First-principles data

1. Al₅PAs₃Sb (No. 160): SevenNet-l3i5 (machine-learned potential) ΔEf -0.44 eV per atom